Calculated properties

With SCAN, we obtain for Sb_Al in B1 AlN (1 in 27) a calculated widest gap in the density of states around E_F of 2.925 eV and a calculated energy gap between occupied and unoccupied states of 2.925 eV. In the lab, undoped AlN (P63mc) shows a band gap of 6.3 eV (direct). With r2SCAN+rVV10, we obtain for monoclinic Cr2 Nb1 Se6 (space group C2/m) a unit cell dimension a of 13.39 Å, a b of 3.544 Å, a unit-cell parameter c of 8.427 Å, a mass per unit volume of 5.818 g/cm3, a mean NN distance of 2.510 Å and a lattice parameter β (conventional cell) of 106.8 deg. With r2SCAN, we obtain for neutral V_Sn (6-fold site) in orthorhombic O4 Sn3 (space group Pbam) (42-atom cell, Sn-rich) an E_form of 3.91 eV. With PBEsol, we obtain for tetragonal Ge2 Np1 Pd2 (space group I4/mmm) a net magnetic moment μ of 0.77 μB per atom. Calculations on the (110) tetragonal Fe2 Mo1 Pt3 surface (space group P4/mmm) (7.6 Å film) with PBEsol yield a DOS within ~0.2 eV of E_F of 1.010 states/eV per atom, a spin polarization near E_F of -24.71 % and a maximum atom-resolved spin moment of 3.095 μ_B. Calculations on rhombohedral Cu3 Mn1 Zn1 Zr1 (space group R3m) with LDA yield a formation enthalpy of -0.04 eV/atom. With r2SCAN, we obtain for a neutral Ni-on-Ga antisite (12-fold site) in UNiGa5 (space group P4/mmm) (28-atom cell) (remark: not the ground state; doubtful) a total spin magnetic moment of the cell of 9.676 μ_B. With r2SCAN, we obtain for tetragonal Al4 Ir3 Pt1 (space group P4/mmm) a DOS within ~0.4 eV of E_F of 0.180 states/eV per atom. With HSE06, we obtain for trigonal Cd1 Cl6 In1 Ti1 (space group P312) (remark: doubtful) a calculated widest gap in the density of states around E_F of 2.550 eV. With HISS, we obtain for a sheet of Pt4S3Se5 (space group Cm) (2 layers) (remark: doubtful) a CBM depth below vacuum of 4.03 eV. Calculations on tetragonal Bi2 Cu1 Y1 (space group P4/nmm) with HSE06 (remark: doubtful: it includes the strain energy of another functional's geometry) yield a formation enthalpy of -0.56 eV/atom. With r2SCAN+D3(BJ)-ATM, we obtain for the (101) tetragonal O1 Sc2 surface (space group I4_1/amd) (11.9 Å film) a specific surface energy of 1.88 J m-2. Calculations on a neutral Zn-on-Sn antisite (site 2 of 4) in a sheet of MgSn4ZnO6 (36-atom cell, from the pure elements) with MACE-MPA-0 (machine-learned potential) yield an E_form of 0.29 eV. With SevenNet-0 (machine-learned potential), we obtain for F substituting for O (site 1 of 3) in SrCaAl4O8 (space group Imm2) (1 in 24) an energy of substitution of 0.63 eV. Calculations on tetragonal Fe3 Pd1 Pt2 (space group P4/mmm) with PET-OMat-S (machine-learned potential) yield a formation enthalpy of -0.17 eV/atom. With r2SCAN, we obtain for Au_Co (next to 8 Co and 4 Fe) in tetragonal Co2 Fe1 Ni2 (space group I4mm) (1 in 18) a DOS within ~0.4 eV of E_F of 0.855 states/eV per atom, a spin polarization near E_F of -66.31 %, a total spin magnetic moment of the cell of 68.39 μ_B and a maximum atom-resolved spin moment of 2.963 μ_B.